{"compound": "CsBaAu4", "space_group": "#191", "system": "(10-13)-oriented surface", "method": "r2SCAN meta-GGA", "γ_surf [J m-2]": 0.44}